First-principles data

Task: estimate the PBEsol result for Ag2InSe2S in Cc.
Answer: lowest zone-center optical phonon frequency (negative if imaginary) 33.72 cm-1

Task: estimate the HSE06 result for a (11-20)-oriented MgZnS2 surface in P3m1 (9.7 Å film).
Answer: electron affinity χ 2.90 eV

Task: estimate the PBEsol result for a (010)-oriented Cd3SSeTe surface in Cc (3.8 Å film).
Answer: γ_surf 0.25 J/m²

Task: estimate the r²SCAN result for a P dopant on a Si site (P(Si)) in GeSiC in I-4m2 (1 in 10).
Answer: substitutional energy 1.09 eV

Q: What does HSE06 give for Pd5Zn in P-62m (remark: doubtful: it includes the strain energy of another functional's geometry)?
A: The E_f is -0.30 eV atom⁻¹.

Q: What does PBEsol give for Ce2S3O in Pn-3m (remark: doubtful: the cell and its end members may not have kept one structure)?
A: The excess enthalpy over a mechanical mixture of Fm-3m CeO2 and Fm-3m CeS2 is 304.6 meV/atom.

Task: estimate the PBEsol result for a (110)-oriented HfZrGa2 surface in I4_1md (8.1 Å film).
Answer: γ_surf 1.88 J/m²

Q: What does MACE-MPA-0 (machine-learned potential) give for SrCaCo4B4 in F222?
A: The G_Hill is 56.30 GPa, the E_VRH is 148.2 GPa, the Γ-point frequency of the computational cell's topmost phonon branch is 630.0 cm-1, the ν_VRH is 0.316, the v_L (polycrystal) is 6.289 km/s and the transverse elastic wave velocity in the polycrystal is 3.264 km/s.

Q: What does PBEsol give for the (110) surface of V3Mo in Fm-3m (4.2 Å film)?
A: The γ_surf is 2.86 J/m².

Task: estimate the r²SCAN result for an Al dopant on a Sn site (Al(Sn)) (site 3 of 3) in Sn3Ge13 in Cm (1 in 6).
Answer: substitutional energy -0.01 eV

Task: estimate the rev-vdW-DF2 result for Nb3WS8 in Cm.
Answer: theoretical E_g 0.00 eV

Task: estimate the r²SCAN result for a N dopant on a B site (N(B)) in chromium tetraboride in Immm (1 in 24).
Answer: substitutional energy 2.53 eV

Q: What does HSE06 give for the (010) surface of YNiZn3 in P21/m (6.0 Å film)?
A: The work function is 3.60 eV.

Task: estimate the HLE17 result for Er substituting for W in WO3 in P4/nmm (25% Er).
Answer: total spin moment per cell 6 Bohr magnetons and maximum atom-resolved spin moment 2.771 Bohr magnetons

Q: What does HSE06 give for the (001) surface of ZrCrB in P4/nmm (20.1 Å film)?
A: The work function is 3.56 eV.

Task: estimate the r²SCAN result for BaGdO3 in R-3c.
Answer: V/N 16.7 A^3/atom